Simulation summary

formula & system & method & remark & electron barrier (interface that the polarization points away from) [eV] & electron barrier (interface that the polarization points toward) [eV] & hole barrier (interface that the polarization points away from) [eV] & hole barrier (interface that the polarization points toward) [eV] \\
\hline
a shorted capacitor of polar (Pca21) Hf0.5Zr0.5O2 (001) between Mo(110) electrodes & 8 cation planes thick, ordered alloy, bcc Mo strained to fit the film, abrupt single-domain model, polarization counted from cubic fluorite, with W in place of all the outermost cations and 1 O added for each outermost cation at its top interface, polarized toward the top interface & HSE06 band edges on the r2SCAN+rVV10 line-up & this method missed its lab check & 2.09 & 1.84 & 3.68 & 3.93 \\